Calculated properties

hybrid DFT (HSE06) run on CrV(PO4)2F2 [P-1] finished: largest unsigned sphere-projected magnetic moment among chromium sites = 2.44 Bohr magnetons
hybrid DFT (HSE06) run on Ca2YMoO6 [C2/m] finished: largest unsigned sphere-projected magnetic moment among molybdenum sites = 0.52 Bohr magnetons
hybrid DFT (HSE06) run on RbUCl4 [C2/c] finished: largest unsigned sphere-projected magnetic moment among uranium sites = 2.59 Bohr magnetons
hybrid DFT (HSE06) run on AlTi3S6 [P-1] finished: largest unsigned sphere-projected magnetic moment among titanium sites = 0.75 Bohr magnetons
hybrid DFT (HSE06) run on SrAgF4 [C2/m] finished: largest unsigned sphere-projected magnetic moment among silver sites = 0.62 Bohr magnetons
hybrid DFT (HSE06) run on Ca2Ag4F9 [C2/c] finished: largest unsigned sphere-projected magnetic moment among silver sites = 0.26 Bohr magnetons
hybrid DFT (HSE06) run on Na2MnGa2O6 [C2/m] finished: largest unsigned sphere-projected magnetic moment among manganese sites = 2.71 Bohr magnetons
hybrid DFT (HSE06) run on Ac3AgCo2O9 [Cc] finished: largest unsigned sphere-projected magnetic moment among cobalt sites = 2.92 Bohr magnetons, largest unsigned sphere-projected magnetic moment among silver sites = 0.68 Bohr magnetons, largest unsigned sphere-projected magnetic moment among oxygen sites = 0.16 Bohr magnetons
hybrid DFT (HSE06) run on Cs2CaCrI6 [C2/m] finished: largest unsigned sphere-projected magnetic moment among chromium sites = 3.73 Bohr magnetons
hybrid DFT (HSE06) run on BiMn2PtO8 [Cmmm] finished: largest unsigned sphere-projected magnetic moment among manganese sites = 3.08 Bohr magnetons
hybrid DFT (HSE06) run on Li3Sr2MoO6 [C2/m] finished: largest unsigned sphere-projected magnetic moment among molybdenum sites = 0.54 Bohr magnetons
hybrid DFT (HSE06) run on BaLaCrO4 [I4mm] finished: largest unsigned sphere-projected magnetic moment among chromium sites = 2.41 Bohr magnetons
hybrid DFT (HSE06) run on Co2ZnGe2 [Pmmn] finished: largest unsigned sphere-projected magnetic moment among cobalt sites = 1.63 Bohr magnetons
hybrid DFT (HSE06) run on BiFe6O2(PO4)6 [Pm] finished: largest unsigned sphere-projected magnetic moment among iron sites = 3.99 Bohr magnetons, largest unsigned sphere-projected magnetic moment among oxygen sites = 0.15 Bohr magnetons
hybrid DFT (HSE06) run on NaMnCrCl6 [P-31c] finished: largest unsigned sphere-projected magnetic moment among manganese sites = 4.51 Bohr magnetons, largest unsigned sphere-projected magnetic moment among chromium sites = 2.78 Bohr magnetons
hybrid DFT (HSE06) run on MgNi2F6 [P-31m] finished: largest unsigned sphere-projected magnetic moment among nickel sites = 1.76 Bohr magnetons